Calculations on an N vacancy near the interface of SiO2 on Si3N4 (within a-Si3N4, 5.8 Å beyond interface 1, first shell of 3 Si) with TASK (remark: one site in one model; shallow levels aren't counted; includes a wider rearrangement of the stack; probably a metastable form) yield a stable charge state q at EF = EV (amorphous Si3N4) of 1 e and a stable charge q with the Fermi energy at the amorphous Si3N4 conduction-band edge of -3 e.